Computed values

Mn2CoIn [Imm2] by r²SCAN => electrons per atom (filled shells, In 5p) 2.9, band centre from the Fermi level (filled shells, In 5p) -3.48 eV
Zr3Ag2Al7 [R-3m] by r²SCAN => volume 17 Å³ per atom
Ag6SeSF2 [P1] by HSE06 => computed least direct gap 1.89 eV, computed band gap with spin-orbit coupling 1.27 eV
Y2Ag [Cmcm] by r²SCAN => elastic constant (C44) 25.2 GPa, elastic constant (C55) 29.8 GPa, elastic constant (C66) 32.5 GPa
Cd4Te3O11(TeO3) [P-1] by HSE06 => computed band gap 3.6 eV
Ag6AuIn [P-6m2] by r²SCAN => computed band gap 0.0 eV
PdF2-type magnesium fluoride by r²SCAN shifted to the HSE06 gap => onset of direct absorption at 10 per μm 10.23 eV, direct absorption at 589 nm 0.00 per μm, efficiency of an ideal solar cell 0.5 μm thick by direct absorption 0.0 %
TiTa3Mo4 [P4/mmm] by r²SCAN => states at the Fermi level per eV per atom of its element (Ti 3d) 1.14, states at the Fermi level per eV per atom of its element (Ta 5d) 0.55, states at the Fermi level per eV per atom of its element (Mo 4d) 1.05